Simulation summary

Sc2BiSbS6 in Cm
functional: LDA
remark: doubtful: it includes the strain energy of another functional's geometry
energy of formation: -1.18 eV/atom

Hg4Sn2S3Te3 in P3m1
functional: PBEsol
energy of formation: -0.14 eV/atom

ordered Cd0.25Hg0.75S in Pc
functional: HSE06
energy of formation: -0.35 eV/atom

CeCuO3 in R-3c
functional: r2SCAN
energy of formation: -2.36 eV/atom

LiNaBi2Ti4O12 in Amm2
functional: LAK
remark: doubtful: it includes the strain energy of another functional's geometry
energy of formation: -2.72 eV/atom

Lu3Co2Zn in P4/mmm
functional: PBEsol
energy of formation: -0.27 eV/atom

Mg2Zn5O7 in Imm2, Imm2-ordered, unlike-pair fraction 29%
functional: r2SCAN
energy of formation: -2.01 eV/atom

SiSe2 in P-3m1
functional: PBEsol+D3(BJ)
energy of formation: -0.39 eV/atom
measured: SiSe2 (phase not stated): formation enthalpy -177.6 kJ/mol (single crystal, 298.15 K, fluorine combustion calorimetry)

ZrPdGa in P6_3/mmc
functional: optB88-vdW
energy of formation: -0.73 eV/atom

Mg3LiHg2 in P4/mmm
functional: PET-OMat-S (machine-learned potential)
energy of formation: -0.20 eV/atom

Ni9SbSn2 in P4/mmm
functional: r2SCAN
remark: doubtful: it includes the strain energy of another functional's geometry
energy of formation: -0.14 eV/atom

Ni2CoCuIn8 in P422
functional: PET-OMat-S (machine-learned potential)
energy of formation: -0.05 eV/atom

Ru2Co2Cu2AlGa in P4mm
functional: PBEsol
energy of formation: -0.02 eV/atom

TaAg2Al5 in I4/mmm
functional: MS-PBEl
energy of formation: -0.16 eV/atom

Co3CuAg4 in P4/mmm
functional: PBEsol
energy of formation: 0.39 eV/atom

Cu2Te2Se in C2/m
functional: BEEF-vdW
energy of formation: 0.03 eV/atom

Pt2PdNi4 in C2/m, FM state
functional: r2SCAN
remark: doubtful: it includes the strain energy of another functional's geometry
energy of formation: -0.04 eV/atom

RuTi2NbN4 in R3m
functional: r2SCAN
energy of formation: -1.16 eV/atom

Ag2Al in C2/c
functional: r2SCAN
energy of formation: -0.05 eV/atom

Mg3STe2 in Imm2
functional: r2SCAN
energy of formation: -1.23 eV/atom

Pd2CuSn in P4/mmm
functional: r2SCAN+rVV10
energy of formation: -0.38 eV/atom

Cd4Pd2GaAl in P-6m2
functional: mBEEF
remark: doubtful: it includes the strain energy of another functional's geometry
energy of formation: -0.39 eV/atom

Ir2Co3Rh in Pmm2
functional: PBEsol
energy of formation: 0.06 eV/atom

cubic double perovskite Sr2AlNbO6
functional: r2SCAN
energy of formation: -3.35 eV/atom

K2MgBr2Cl2 in I4/mmm
functional: r2SCAN+SOC
energy of formation: -2.12 eV/atom

Ti2SiMoC4 in P3m1
functional: MACE-MPA-0 (machine-learned potential)
energy of formation: 0.00 eV/atom

WCo3 in Pm-3n, FM state
functional: RPA@PBEsol
remark: doubtful: it includes the strain energy of another functional's geometry
energy of formation: 0.20 eV/atom

Zn3ScInSe6 in R3
functional: PBEsol
energy of formation: -0.76 eV/atom

BeHg3TeSe3 in Cm
functional: PBEsol
energy of formation: -0.23 eV/atom

C12H16NiO2Te8 in P-1
functional: rVV10
energy of formation: 0.04 eV/atom

La4MgIn3 in R-3m
functional: LDA
remark: doubtful: it includes the strain energy of another functional's geometry
energy of formation: -0.43 eV/atom

ordered Ga0.5Al0.5N in P-3m1
functional: rev-vdW-DF2
energy of formation: -0.86 eV/atom